DFT results

formula & symmetry & method & remark & excess enthalpy over a mechanical mixture of P6̄ HfWN₂ and P6̄ ZrWN₂ [meV/atom] \\
\hline
Hf₂ZrW₃N₆ & P3 & HSE & doubtful: it includes the strain energy of another functional's geometry & 2.257 \\